compound & space group & case & method & remark & substitutional energy [eV] \\
\hline
ordered Ga$_{0.8}$Al$_{0.2}$Sb & No. 22 & silicon substitutional on antimony (site 3 of 3), site fraction 1/15 & DFT-HSE06 & doubtful: it includes the strain energy of another functional's geometry & 0.62 \\
CaV2O6 & C2/m & C substituting for O (site 3 of 3), 1 in 18 & DFT-PBEsol & - & 8.63 \\
TaNbCo$_{3}$Cu & No. 160 & tungsten substitutional on tantalum, site fraction 1/4 & DFT (LDA) & doubtful: it includes the strain energy of another functional's geometry & 0.70 \\
TiWCr$_{2}$N$_{2}$ & No. 99 & sulfur substitutional on nitrogen (next to 1 Cr, 1 Ti and 4 W), site fraction 1/8 & DFT-HSE06 & - & 3.96 \\